First-principles data

- Li₄SeO₅ (C2/c), Li-site vacancy (V(Li)), on the 8f position with (x, y, z) = (0.11, 0.17, 0.44): HSE06 hybrid DFT (remark: further charges may be stable) transition level above valence band (0/-1) 1.08 eV, transition level below conduction band (0/-1) 3.73 eV
- PdSeO₃ (C2/m), C substitutional on O (C(O)), Wyck. 4i, x/a = 0.11, y/b = 0, z/c = 0.87: HSE06 hybrid DFT transition level above valence band (+1/0) 0.03 eV, transition level below conduction band (+1/0) 2.16 eV, transition level above valence band (0/-1) 1.75 eV, transition level below conduction band (0/-1) 0.44 eV
- Sr₃O(CO₄) (I4/mcm), Y substitutional on Sr (Y(Sr)), 8h position, fractional coordinates 0.18, 0.68, 0: HSE06 hybrid DFT transition level above valence band (+1/0) 5.44 eV, transition level below conduction band (+1/0) 1.15 eV, transition level above valence band (0/-1) 6.29 eV, transition level below conduction band (0/-1) 0.29 eV
- MgO (Fm-3m), B on Mg's site next to interstitial H: PBE0 (remark: at or just beyond a band edge in HSE06) transition level above valence band (0/-2) 7.05 eV, transition level below conduction band (0/-2) 0.23 eV
- LiPrO₂ (P2₁/c), Pr-on-Li antisite defect (Pr(Li)): r2SCAN with HSE06 band edges (remark: further charges may be stable; 4f levels left out) transition level above valence band (+2/+1) 4.02 eV, transition level below conduction band (+2/+1) 0.94 eV, transition level above valence band (+1/0) 4.31 eV, transition level below conduction band (+1/0) 0.64 eV, transition level above valence band (0/-1) 4.55 eV, transition level below conduction band (0/-1) 0.41 eV
- orthorhombic Ba₂SiO₄ (Pnma), Cl substitutional on O (Cl(O)), Wyck. 4c, x/a = 0.19, y/b = 0.25, z/c = 0.43: DD-RSH-CAM (remark: further charges may be stable) transition level above valence band (+1/-1) 6.22 eV, transition level below conduction band (+1/-1) 1.99 eV
- Sr₂Bi₂O₂Se₃ (C2/m), Li substitutional on Sr (Li(Sr)): r2SCAN with HSE06 band edges transition level above valence band (0/-1) 0.01 eV, transition level below conduction band (0/-1) 1.68 eV
- TiSn₂O₄ (P4₂/mbc), Sn-site vacancy (V(Sn)): r2SCAN with HSE06 band edges (remark: further charges may be stable) transition level above valence band (-1/-2) 0.15 eV, transition level below conduction band (-1/-2) 1.81 eV
- WSb₂O₆ (P1̄), Nb substitutional on W (Nb(W)), Wyck. 2i, x/a = 0.27, y/b = 0.77, z/c = -0.0: HSE06 hybrid DFT (remark: further charges may be stable) transition level above valence band (0/-1) 0.33 eV, transition level below conduction band (0/-1) 2.11 eV
- PbCl2-type BaF₂, Na substitutional on Ba (Na(Ba)): DD-RSH-CAM (remark: further charges may be stable) transition level above valence band (+1/0) 1.92 eV, transition level below conduction band (+1/0) 10.62 eV, transition level above valence band (0/-1) 3.49 eV, transition level below conduction band (0/-1) 9.05 eV
- M-TbTaO₄, Ta-site vacancy (V(Ta)): HSE06 hybrid DFT (remark: 4f levels left out) transition level above valence band (0/-1) 2.12 eV, transition level below conduction band (0/-1) 3.59 eV, transition level above valence band (-1/-2) 2.56 eV, transition level below conduction band (-1/-2) 3.15 eV, transition level above valence band (-2/-5) 2.64 eV, transition level below conduction band (-2/-5) 3.07 eV
- CuMgVO₄ (Cmcm), Mo substitutional on vanadium (Mo(V)): HSE06 hybrid DFT (remark: further charges may be stable) transition level above valence band (+1/0) 1.73 eV, transition level below conduction band (+1/0) 0.91 eV
- SrTiN₂ (P4/nmm), interstitial Ti (Tiᵢ): r2SCAN with HSE06 band edges (remark: further charges may be stable) transition level above valence band (+1/0) 1.95 eV, transition level below conduction band (+1/0) 0.01 eV
- K₃Au₃Sb₂ (R3̄m), H interstitial (Hᵢ): HSE06 hybrid DFT (remark: further charges may be stable) transition level above valence band (+1/-1) 1.11 eV, transition level below conduction band (+1/-1) 0.28 eV
- strontianite (SrCO₃), O-site vacancy (V(O)), 8d site (0.09, 0.03, 0.82): r2SCAN with HSE06 band edges transition level above valence band (+2/+1) 1.49 eV, transition level below conduction band (+2/+1) 4.95 eV, transition level above valence band (+1/0) 2.48 eV, transition level below conduction band (+1/0) 3.97 eV, transition level above valence band (0/-1) 5.61 eV, transition level below conduction band (0/-1) 0.83 eV
- Ag₂GeTeS₂ (Imm2), F substitutional on Te (F(Te)): r2SCAN+rVV10 with HSE06 band edges transition level above valence band (+1/0) 0.39 eV, transition level below conduction band (+1/0) 0.59 eV, transition level above valence band (0/-1) 0.61 eV, transition level below conduction band (0/-1) 0.37 eV
- zinc-blende GeSi (F-43m), Ca on Ge's site: r2SCAN with HSE06 band edges (remark: further charges may be stable) transition level above valence band (0/-1) 0.49 eV, transition level below conduction band (0/-1) 0.61 eV, transition level above valence band (-1/-2) 0.73 eV, transition level below conduction band (-1/-2) 0.37 eV
- CaAl2Si2-type BaMg₂As₂, Dy substitutional on Ba (Dy(Ba)): r2SCAN+rVV10 with HSE06 band edges (remark: 4f levels left out) transition level above valence band (+1/0) 1.64 eV, transition level below conduction band (+1/0) 0.03 eV
- InAs, Sr substitutional on In (Sr(In)): r2SCAN+rVV10 with HSE06 band edges transition level above valence band (0/-1) 0.38 eV, transition level below conduction band (0/-1) 0.05 eV
- FeAs4 (C2221), C on As's site, site 8c at 0.22 0.48 0.7: r2SCAN with HSE06 band edges transition level above valence band (0/-1) 0.02 eV, transition level below conduction band (0/-1) 1.48 eV
- RbGaCr₂O₈ (C2/m), Ni substitutional on Ga (Ni(Ga)): r2SCAN with HSE06 band edges transition level above valence band (+1/0) 1.14 eV, transition level below conduction band (+1/0) 2.62 eV, transition level above valence band (0/-1) 1.75 eV, transition level below conduction band (0/-1) 2.01 eV
- GeSiO₄ (P3₁21), O-site vacancy (V(O)), Wyck. 6c, x/a = 0.11, y/b = 0.7, z/c = 0.28: HSE06 hybrid DFT (remark: further charges may be stable) transition level above valence band (+2/0) 2.56 eV, transition level below conduction band (+2/0) 3.95 eV
- SrLaSbTe (R3m), Li substitutional on Sr (Li(Sr)): r2SCAN+rVV10 with HSE06 band edges transition level above valence band (0/-1) 0.03 eV, transition level below conduction band (0/-1) 0.89 eV
- ZnTe (F-43m), interstitial Mo: r2SCAN+rVV10 with HSE06 band edges transition level above valence band (+3/+2) 0.15 eV, transition level below conduction band (+3/+2) 2.17 eV, transition level above valence band (+2/+1) 0.69 eV, transition level below conduction band (+2/+1) 1.63 eV, transition level above valence band (+1/0) 1.29 eV, transition level below conduction band (+1/0) 1.03 eV